{"formula": "TaRbBr3", "sg": "P6_3/mmc, no. 194", "xc": "PET-OMat-S (machine-learned potential)", "C44 [GPa]": 7.91, "Poisson's ratio (Hill)": 0.298}
{"formula": "Rh3Ni5", "sg": "I-4m2", "xc": "MACE-MPA-0 (machine-learned potential)", "C44 [GPa]": 126.8, "Poisson's ratio (Hill)": 0.305, "polycrystalline longitudinal elastic wave velocity v_l [km/s]": 5.850, "polycrystalline shear wave velocity [km/s]": 3.096, "Debye characteristic temperature from elastic data [K]": 446.0}
{"formula": "W5VTa4", "sg": "P4/mmm, no. 123", "xc": "PET-OMat-S (machine-learned potential)", "C44 [GPa]": 53.98, "Poisson's ratio (Hill)": 0.378, "polycrystalline longitudinal elastic wave velocity v_l [km/s]": 4.359, "polycrystalline shear wave velocity [km/s]": 1.929, "Debye characteristic temperature from elastic data [K]": 254.0}
{"formula": "MoTaTi4Zr2Ge4", "sg": "I4mm, no. 107", "xc": "PET-OMAD-S (machine-learned potential)", "C44 [GPa]": 63.24, "Poisson's ratio (Hill)": 0.340, "polycrystalline longitudinal elastic wave velocity v_l [km/s]": 5.217, "polycrystalline shear wave velocity [km/s]": 2.570, "Debye characteristic temperature from elastic data [K]": 337.6}
{"formula": "α′-Ag3In", "sg": "Pm-3m", "xc": "r2SCAN meta-GGA", "C44 [GPa]": 40.93, "Poisson's ratio (Hill)": 0.384, "polycrystalline longitudinal elastic wave velocity v_l [km/s]": 3.518, "polycrystalline shear wave velocity [km/s]": 1.529, "Debye characteristic temperature from elastic data [K]": 194.7}
{"formula": "Fe4CuAl5", "sg": "P4/mmm", "xc": "EAM (force field)", "C44 [GPa]": 58.77, "Poisson's ratio (Hill)": 0.339, "polycrystalline longitudinal elastic wave velocity v_l [km/s]": 4.540, "polycrystalline shear wave velocity [km/s]": 2.243, "Debye characteristic temperature from elastic data [K]": 314.3}
{"formula": "ScMg2SbO6", "sg": "R3, no. 146", "xc": "SevenNet-0 (machine-learned potential)", "C44 [GPa]": 81.31, "Poisson's ratio (Hill)": 0.283, "polycrystalline longitudinal elastic wave velocity v_l [km/s]": 7.551, "polycrystalline shear wave velocity [km/s]": 4.152, "Debye characteristic temperature from elastic data [K]": 612.9}
{"formula": "Al4GaCo5", "sg": "P4/mmm, no. 123", "xc": "PET-OMat-S (machine-learned potential)", "C44 [GPa]": 132.6, "Poisson's ratio (Hill)": 0.275, "polycrystalline longitudinal elastic wave velocity v_l [km/s]": 6.658, "polycrystalline shear wave velocity [km/s]": 3.707, "Debye characteristic temperature from elastic data [K]": 541.9}
{"formula": "Mg3Hg2S4Se", "sg": "R3m, no. 160", "xc": "SevenNet-0 (machine-learned potential)", "C44 [GPa]": 11.06, "Poisson's ratio (Hill)": 0.365, "polycrystalline longitudinal elastic wave velocity v_l [km/s]": 3.893, "polycrystalline shear wave velocity [km/s]": 1.792, "Debye characteristic temperature from elastic data [K]": 204.5}
{"formula": "Cu6PtNi", "sg": "P4/mmm, no. 123", "xc": "PET-OMat-S (machine-learned potential)", "C44 [GPa]": 89.27, "Poisson's ratio (Hill)": 0.345, "polycrystalline longitudinal elastic wave velocity v_l [km/s]": 4.684, "polycrystalline shear wave velocity [km/s]": 2.280, "Debye characteristic temperature from elastic data [K]": 331.4}
{"formula": "ScHfSn", "sg": "P4/nmm", "xc": "PET-MAD-S 1.6 (machine-learned potential)", "C44 [GPa]": 47.14, "Poisson's ratio (Hill)": 0.247, "polycrystalline longitudinal elastic wave velocity v_l [km/s]": 4.167, "polycrystalline shear wave velocity [km/s]": 2.415, "Debye characteristic temperature from elastic data [K]": 278.8}
{"formula": "Al2GaLa2Ge", "sg": "P-6m2, no. 187", "xc": "PET-MAD-S 1.6 (machine-learned potential)", "C44 [GPa]": 43.33, "Poisson's ratio (Hill)": 0.251, "polycrystalline longitudinal elastic wave velocity v_l [km/s]": 4.588, "polycrystalline shear wave velocity [km/s]": 2.646, "Debye characteristic temperature from elastic data [K]": 303.1}